{"formula": "ScTiPd6", "sg": "P4/mmm, No. 123", "xc": "GGA-PBEsol", "volume [Å³ per atom]": 14.9}
{"formula": "HfCr3Zn2N2", "sg": "Cm, No. 8", "xc": "MACE-MPA-0 (machine-learned potential)", "volume [Å³ per atom]": 12.1}
{"formula": "Mg2Fe3P", "sg": "R-3m, No. 166", "xc": "HSEsol", "remark": "not the ground state; doubtful: the run may have ended in a false, metastable or unconverged electronic or spin state", "D(E) averaged from about 0.4 eV below to about 0.4 eV above EF [states/eV per atom]": 0.459, "spin polarization near the Fermi level [%]": -42.68}
{"formula": "ZrMoSeTe3", "sg": "P3m1, No. 156", "case": "neutral missing Zr atom, 24-atom supercell, elemental reference states", "xc": "rVV10", "E_f [eV]": 3.54}
{"formula": "Zr2Ir", "sg": "I4/mcm, No. 140", "case": "(101)-oriented surface, film 8.5 angstroms in thickness", "xc": "DFT-LDA", "workfunction [eV]": 3.97}
{"formula": "Sc3InS", "sg": "Pm-3m", "case": "neutral In-on-S antisite, 40-atom cell, from the pure elements", "xc": "GGA-PBEsol", "remark": "doubtful", "E_f [eV]": 7.07}
{"formula": "Au6CuInSn8", "sg": "P-3m1, No. 164", "case": "neutral missing Au atom (next to 1 Au and 6 Sn), 48-atom supercell", "xc": "GGA-PBEsol", "D(E) averaged from about 0.4 eV below to about 0.4 eV above EF [states/eV per atom]": 0.388}
{"formula": "CuHgO2", "sg": "C2/m, No. 12", "case": "(010)-oriented surface, film 7.5 angstroms in thickness", "xc": "HSE", "remark": "doubtful: it includes the strain energy of another functional's geometry", "surface energy [J/m^2]": 1.58}
{"formula": "brookite TiO2", "case": "(010)-oriented surface, film 9.2 angstroms in thickness", "xc": "PET-OMAD-S (machine-learned potential)", "surface energy [J/m^2]": 0.99, "expt.": "TiO2 (brookite, Pbca): mean surface energy 1 J/m² (calorimetry)"}
{"formula": "Ti2Co", "case": "(001)-oriented film, ~10 Å thick ({100} of the parent cubic lattice), outermost Ti replaced by Zr", "xc": "WC", "D(E) averaged from about 0.2 eV below to about 0.2 eV above EF [states/eV per atom]": 1.111, "spin polarization near the Fermi level [%]": -11.79, "largest local spin magnetic moment μ_spin [Bohr magnetons]": 0.873}
{"formula": "CuMoO4-III", "sg": "P-1, No. 2", "xc": "r²SCAN", "remark": "not the ground state; doubtful: two programs disagree under PBEsol", "total magnetic moment per atom [μ_B/atom]": 0.17}
{"formula": "InGa3P3Sb", "sg": "Pmm2, No. 25", "case": "neutral Sb-on-In antisite, 32-atom supercell", "xc": "HSE", "computed largest gap near EF [eV]": 0.678, "computed highest occupied to lowest unoccupied eigenvalue gap [eV]": 0.678}